Simulation summary

crystal & symmetry & theory & difference in reflectivity between polarization directions at a wavelength of 350 nm [points] \\
\hline
La4Pt3 & R-3c, #167 & r2SCAN & 0 \\